A two-dimensional structure of bismuth sulfide (Bi2S3) (-2% in-plane biaxial strain) was studied in WC, where its hole mass (harmonic mean over directions) equals 0.870 m_e. YGe2SbTe5 (P3m1) was studied in DFT-PBE, where its hole mass (harmonic mean over directions) equals 0.169 m_e. cubic strontium zirconate was studied in DFT-PBEsol (remark: doubtful), where its hole mass (harmonic mean over directions) equals 1.238 m_e. Within DFT-PBE, TiZrPbSrO6 (Pmm2) is found to have a hole mass (harmonic mean over directions) of 0.585 m_e.